Simulation summary

* Ta2N (space group P-31m), Si dissolved, rich limits from the elemental reference phases or the onset of spontaneous vacancy formation, neglecting secondary compound phases: r²SCAN (remark: this method missed its lab check) equilibrium activation energy Q for diffusion via Ta vacancies in the Ta-rich limit, measured from its lowest-energy site 6.02 eV, equilibrium activation energy for diffusion by the Ta vacancy mechanism, relative to its most stable site (N-rich limit) 3.40 eV
* TaSi2 (space group P6_222), Pt dissolved, rich limits from the elemental reference phases or the onset of spontaneous vacancy formation, neglecting secondary compound phases: RPBE on r2SCAN geometries (remark: the same calculation in r2SCAN missed its lab check; this route is in doubt) equilibrium activation energy Q for diffusion via Ta vacancies in the Ta-rich limit, measured from its lowest-energy site 10.20 eV, equilibrium activation energy for diffusion by the Ta vacancy mechanism, relative to its most stable site (Si-rich limit) 6.86 eV
* TaN (space group P-6m2), dissolved Al, rich limits set by the pure elements or spontaneous vacancies, ignoring other compounds: r²SCAN (remark: this method missed its lab check; this route is in doubt) equilibrium activation energy Q for diffusion via Ta vacancies in the Ta-rich limit, measured from its lowest-energy site 6.40 eV, equilibrium activation energy for diffusion by the Ta vacancy mechanism, relative to its most stable site (N-rich limit) 3.74 eV
* TaC (space group Fm-3m), Si dissolved, rich limits from the elemental reference phases or the onset of spontaneous vacancy formation, neglecting secondary compound phases: RPBE on r2SCAN geometries (remark: the same calculation in r2SCAN missed its lab check; this route is in doubt) equilibrium activation energy Q for diffusion via Ta vacancies in the Ta-rich limit, measured from its lowest-energy site 6.58 eV, equilibrium activation energy for diffusion by the Ta vacancy mechanism, relative to its most stable site (C-rich limit) 6.16 eV